Task: estimate the SCAN result for Ba6GaBiSb (P-6) (remark: doubtful: it includes the strain energy of another functional's geometry).
Answer: ΔE_mix vs. P-62m Ba6GaSb2 and P-62m Ba6GaBi2 0.664 meV per atom